the reaction IrCp(CO)2* → Ir(CO)2* + (Cp)* on Ir(211) precovered with 7.7 CO per nm², 1.82 nm² cell / RPBE//rev-vdW-DF2 (remark: an adsorbate's ring lies on the surface, and has nearly left its metal; an adsorbed state may be short-lived; the saddle has no imaginary mode on a rigid slab; the reactant is unbound in this method, so this means little) / activation barrier from the adsorbed reactant: 0.09 eV
elementary step RuCl4* → RuCl3* + Cl* on CO-covered Ru(0001) with 7.9 preadsorbed CO per nm², 1.02 nm² surface supercell / r2SCAN+rVV10//rev-vdW-DF2 (remark: the same calculation in rev-vdW-DF2 missed its lab check on clean surfaces' barriers; may be bound too weakly, as this method favours another spin) / activation barrier from the adsorbed reactant: 0.44 eV / energy of the transition state relative to the gas-phase reactant: -4.19 eV / energy of the transition state less that on the clean surface, both relative to the gas: 2.25 eV
elimination of one (CH3)3CN ligand from surface-bound Mo((CH3)3CN)2(N(CH3)2)2, leaving Mo((CH3)3CN)(N(CH3)2)2* and (CH3)3CN* on Mo(321) with a 7.8 O/nm² precoverage, 1.67 nm² surface supercell / optB88-vdW//rev-vdW-DF2 (remark: the same calculation in rev-vdW-DF2 missed its lab check on clean surfaces' barriers; the layer rearranges into a higher form than its reference, and a lower one may exist; it may split as it lands) / activation barrier from the adsorbed reactant: 0.51 eV
reaction Rh(EtCp)(cod)* → Rh(cyclo[CH2CH2CHCHCH2CHCHCH])(EtCp)* + H* on Rh(111) precovered with 10.2 H per nm², 1.57 nm² cell, cod: 1,5-cyclooctadiene / RPBE//rev-vdW-DF2 (remark: the reactant is unbound in this method, so this means little) / activation barrier from the adsorbed reactant: 0.79 eV